First-principles data

At the PET-OMAD-S (machine-learned potential) level, HfTiZr₂N₄ (space group #187) (superlattice period 2 + 2) shows a formation enthalpy of -1.88 eV atom⁻¹. At the SCAN level, Sn₂SiGe (space group #13) (superlattice period 2 + 2) (remark: doubtful: it includes the strain energy of another functional's geometry) shows a formation enthalpy of 0.19 eV atom⁻¹. At the SevenNet-l3i5+D3(BJ) (machine-learned potential) level, a two-dimensional structure of BiSbSeTe₂ shows a formation enthalpy of -0.18 eV atom⁻¹. At the rVV10 level, a two-dimensional structure of SnS₂ (remark: doubtful: it includes the strain energy of another functional's geometry) shows a formation enthalpy of -0.40 eV atom⁻¹. At the DFT-LDA level, K₂ClI (space group #12) shows a formation enthalpy of -1.93 eV atom⁻¹. According to PET-MAD-S 1.6 (machine-learned potential), AlBSb₂ (space group #115) has a formation enthalpy of 0.21 eV atom⁻¹. According to DFT (r2SCAN), V₄C₂AsP (space group #187) (superlattice period 1 + 1) has a formation enthalpy of -0.73 eV atom⁻¹. According to DFT (PBEsol), LaGaO₃ (space group #221) has a formation enthalpy of -2.76 eV atom⁻¹. According to DFT (PBE), HfTiTa₂Nb₂C₆ (space group #156) (superlattice period 1 + 1) (remark: doubtful: it includes the strain energy of another functional's geometry) has a formation enthalpy of -0.78 eV atom⁻¹. At the DFT (PBE) level, Cu₂CoSn (space group #63) shows a formation enthalpy of 0.07 eV atom⁻¹. At the DFT (r2SCAN) level, Ni₂SnBi (space group #164) (superlattice period 2 + 2) shows a formation enthalpy of -0.09 eV atom⁻¹. At the SevenNet-l3i5 (machine-learned potential) level, Pb₂Sn₂Se₂TeS (space group #123) (superlattice period 3 + 3) shows a formation enthalpy of -0.42 eV atom⁻¹. According to MACE-MPA-0 (machine-learned potential), Ta2ZrNbSi3Ge (space group Pm) (1 + 1 superlattice) has a formation enthalpy of -0.36 eV atom⁻¹. According to DFT (PBE), Ru₂Co₃Ni₃ (space group #115) has a formation enthalpy of 0.14 eV atom⁻¹. According to PET-OMAD-S (machine-learned potential), YSc2N3 (space group P-3m1) has a formation enthalpy of -1.98 eV atom⁻¹. According to DFT-LDA, GeSe₂ (space group #164) (remark: doubtful: it includes the strain energy of another functional's geometry) has a formation enthalpy of -0.14 eV atom⁻¹. In the lab, GeSe2 (phase not stated) shows a formation enthalpy of -93.2 kJ/mol, or -0.322 eV/atom (single crystal, 298.15 K, mean of two discrepant calorimetric methods, uncertainty 12 kJ/mol, fluorine combustion).